We ran r²SCAN on trigonal MnCo5 (#164) and found that its shear modulus is 101 GPa and its Young's modulus is 256 GPa.